With PBEsol, we obtain for the band of the bend of OH bonded to two Al (the lower in wavenumber of 2 such; 2 modes per cell) at the reacting site before the step O-H* + Ru(EtCp)2 → O-Ru(EtCp)* + EtCpH on (0001)-oriented α-Al2O3 with a hydroxylated surface (15.3 bridging OH sites/nm²) (1.4 nm² per periodic cell) (remark: not checked against measurements; less sure, as it couples to atoms that were held) an IIR per cell (E ⊥ surface) of 4.8 km/mol.